First-principles data

| crystal | symmetry | system | theory | remark | result |
|---|---|---|---|---|---|
| Mn2Fe5Co | P3m1 | Zn substituting for Mn (next to 6 Fe and 6 Mn), 12.5% Zn | DFT-r2SCAN | doubtful: the cells may be in different spin or electronic states, so their differences needn't come from the stated change | mean dopant–neighbour distance over the 12 closest atoms 2.623 Å |
| Cs2WClBr5 | I4mm | Na substituting for Cs, 1 in 8 | DFT-r2SCAN | doubtful: the result may have an error that comes from the set-up or the analysis | mean dopant–neighbour distance over the 12 closest atoms 3.727 Å |
| α′-Ag3In | Pm-3m | Bi incorporated on the Ag sublattice, 1 in 24 | DFT-r2SCAN | - | mean dopant–neighbour distance over the 12 closest atoms 3.099 Å; ΔV_atom/V_atom 3.098 % |
| tetragonal SrMg2In9 | P4/mmm | Li incorporated on the Mg sublattice, 1 in 8 | DFT-r2SCAN | - | mean dopant–neighbour distance over the 12 closest atoms 3.234 Å; ΔV_atom/V_atom -0.311 % |